Simulation summary

PdPtI4 [#7] by HSE06 → computed energy gap 1.49 eV
Nb5S8, sheet by PBE → work function φ 5.95 eV